Calculated properties

* BaCu$_2$SiTe$_4$ in P3$_1$21, no. 152: r²SCAN volumetric mass density 5.52 g/cm³, energy above the convex hull of competing phases 21 meV/atom, cohesive energy (E$_{coh}$) 3.56 eV/atom
* RbBiTe$_2$ in R$\bar{3}$m, no. 166: r²SCAN volumetric mass density 5.82 g/cm³, energy above the convex hull of competing phases -30 meV/atom, cohesive energy (E$_{coh}$) 2.62 eV/atom
* TlScO$_2$ in R$\bar{3}$m, no. 166: r²SCAN volumetric mass density 8.01 g/cm³, energy above the convex hull of competing phases 106 meV/atom, cohesive energy (E$_{coh}$) 5.50 eV/atom
* nickel chromate in Cmcm, no. 63: r2SCAN+rVV10 volumetric mass density 4.35 g/cm³, energy above the convex hull of competing phases -89 meV/atom, cohesive energy (E$_{coh}$) 5.03 eV/atom